compound  symmetry  system  functional  remark  quadrupole coupling eQVzz/h of ²⁷Al [MHz]  net spin on the atom (in its Voronoi cell) [electrons]
wurtzite AlN  P63mc  C on N's site next to Mg on Al's site, charge 0, spin 1, about Cs symmetry, nucleus: Al with 3 N at 1.85 to 1.88 Å and 1 C at 2.01 Å, 2.01 Å from the atom with the most spin, mean of 2 alike  PBEsol on HSE06 geometries  the ground state is unsure  7.54  0.055